First-principles data

Formula & Symmetry & System & Method & Remark & Isotropic ⁶³Cu hyperfine coupling a [MHz] \\
\hline
zinc monoxide & - & Cu on the Zn site, charge 0, spin 1/2, about Cs symmetry, nucleus: Cu with 4 O at 1.89 to 2.01 Å, part of the defect and with the most spin & PBEsol on HSE06 geometries & transition-metal guests' couplings missed their lab check; not a gapped ground state in this method; much of the isotropic part may be the PAW potential's error; its structure isn't quite that of the measured centre; the orbital term is left out, and may be large & -158 \\
hafnium zirconate & Pc, no. 7 & Cu on the Hf site, polar orthorhombic phase, Hf and Zr in alternate (001) planes, charge +1, spin 2, about C1 symmetry, nucleus: Cu with 6 O at 1.94 to 2.22 Å, part of the defect and with the most spin & r2SCAN on HSE06 geometries & transition-metal guests' couplings missed their lab check; this charge is never the stable one; a lower, rearranged state exists; much of the isotropic part may be the PAW potential's error; the orbital term is left out, and may be large & -144 \\
diamond (carbon) & - & Cu substitutional, charge -2, spin 1/2, about Cs symmetry, nucleus: Cu with 6 C at 1.78 to 2.49 Å, part of the defect and with the most spin & DFT-HSE06 & transition-metal guests' couplings missed their lab check; much of the isotropic part may be the PAW potential's error; the orbital term is left out, and may be large & -98.5 \\
alpha-quartz silicon(IV) oxide & - & Cu on the Si site, charge +1, spin 2, about C2 symmetry, nucleus: Cu with 4 O at 1.74 to 1.99 Å, part of the defect and with the most spin & DFT-HSE06 & transition-metal guests' couplings missed their lab check; a lower, rearranged state exists; much of the isotropic part may be the PAW potential's error; the orbital term is left out, and may be large & -56.2 \\